Computed values

Within PBEsol, Mn4CoAl5 [P4/mmm] is found to have a stiffness matrix element C13 of 119.2 GPa, a stiffness matrix element C33 of 171.6 GPa, a stiffness matrix element C44 of 140.1 GPa, a largest atomic spin magnetic moment of 2.261 μB, a Hill-averaged Poisson ratio of 0.239 and a polycrystalline longitudinal elastic wave velocity vl of 7.114 km s⁻¹.
Co4Pt5Ni [P4/mmm] was studied in PBEsol, where its stiffness matrix element C13 equals 188.6 GPa, its stiffness matrix element C33 equals 351.2 GPa, its stiffness matrix element C44 equals 150.2 GPa, its largest atomic spin magnetic moment equals 1.902 μB, its Hill-averaged Poisson ratio equals 0.288 and its polycrystalline longitudinal elastic wave velocity vl equals 5.071 km s⁻¹.
Within PBEsol, Zr2InAl [P4/mmm] is found to have a stiffness matrix element C13 of 73.18 GPa, a stiffness matrix element C33 of 170.7 GPa, a stiffness matrix element C44 of 83.86 GPa, a Hill-averaged Poisson ratio of 0.281, a polycrystalline longitudinal elastic wave velocity vl of 5.164 km s⁻¹ and a transverse acoustic velocity vT in polycrystalline form of 2.850 km s⁻¹.
Within PBEsol, BaTlAs [P3m1] is found to have a stiffness matrix element C13 of 26.87 GPa, a stiffness matrix element C33 of 38.74 GPa, a stiffness matrix element C44 of 26.47 GPa, a Hill-averaged Poisson ratio of 0.293, a polycrystalline longitudinal elastic wave velocity vl of 2.820 km s⁻¹ and a transverse acoustic velocity vT in polycrystalline form of 1.525 km s⁻¹.